First-principles data

Calculations on the Wulff shape of rock salt (Fm-3m) ZnO (with water at a chemical potential of -1.0 eV from a free molecule's energy at 0 K, built from the faces (100), (110)) with r2SCAN+rVV10 (remark: not checked against measurements) yield an A_(100)/A_tot of 25 % and an A_(110)/A_tot of 75 %.